Simulation summary

| Crystal | Space group | System | Theory | Remark | Result |
|---|---|---|---|---|---|
| SmCuAsO | P4/nmm | - | r²SCAN+rVV10 | 4f moments left out | magnetic moment per atom 0.00 μB/atom |
| ilmenite-type CuVO3 | R-3 | gap: G0W0, wavelength: 589, thickness: 30 | r²SCAN+U with independent particles and G0W0's gap, where absorption reaches 1 per μm | by direct transitions alone, 0.08 eV above the indirect gap | threshold energy hν for an absorption coefficient of 1 per micron 0.54 eV |
| Lu3Al2B3O12 | Ia-3d | - | DFT-HSE06 | - | theoretical band-gap energy 4.95 eV |
| LiNdTe5Se | Pmmn | - | vdW-DF3-opt2 | - | volume 29.3 Å³ per atom |
| copper titanium telluride Cu2TiTe3 | Imm2 | - | DFT-HSE06 | - | theoretical band-gap energy 1.04 eV |
| Ga3AlTeSe3 | P3m1 | - | r²SCAN+D4 | - | theoretical band-gap energy 0.99 eV |
| Zn3BeAl8O16 | P63mc | - | a fit to the RPA's screening (on r²SCAN's bands) | - | reciprocal screening length 1.46 Å⁻¹ |
| Ac2CuSbSe5 | Pnma | - | r²SCAN+rVV10 | - | volume 26.1 Å³ per atom |